Simulation summary

When a randomly substituted solid solution of Fe$_{0.5}$V$_{0.5}$ in Im-3m is calculated with DFT-r2SCAN, the site-averaged size of the atomic-sphere spin moment on iron is 2.39 μ_B and the site-averaged size of the atomic-sphere spin moment on vanadium is 0.75 μ_B.